formula	space group	system	method	remark	result
Ti2Ga(10-10) surface	No. 194	3.9-Å-thick slab	vdW-DF-C09	-	N(E) within ~0.2 eV of E_F 2.053 states/eV per atom
Ru3Rh2NiAl6	No. 12	neutral missing aluminum atom (VAl) (next to 2 Ni, 2 Rh and 4 Ru), 24-atom host supercell	PBE	-	N(E) within ~0.4 eV of E_F 0.448 states/eV per atom
In3GaSe3S	No. 6	-	PBE+D3(BJ)	-	mean separation ⟨d⟩ between selenium and its 3 closest neighbors 2.599 Å; mean separation ⟨d⟩ between sulfur and its 3 closest neighbors 2.540 Å
ScZn3(0001) surface	No. 194	6.6-Å-thick slab	PBE	-	E_vac − E_F 3.91 eV
Hf3NbO8	No. 121	neutral missing oxygen atom (VO) (4-fold site), 24-atom host supercell, chemical potentials taken from the elemental phases	PBEsol	doubtful: it includes the strain energy of another functional's geometry	ΔE_f 5.44 eV
ordered Mg0.75Zn0.25O	No. 47	-	PBEsol+D3(BJ)	doubtful: it includes the strain energy of another functional's geometry	ΔE_f -2.52 eV atom⁻¹
W3MoS3Se5	No. 156	neutral missing sulfur atom (VS) (site 2 of 3), 36-atom host supercell	PBE+D3(BJ)	-	average outward displacement of the defect's nearest neighbors -0.040 Å; max. displacement of host atoms 0.041 Å
platinum	No. 225	neutral hydrogen interstitial defect (H(i)), 27-atom host supercell	SCAN	-	N(E) within ~0.4 eV of E_F 1.400 states/eV per atom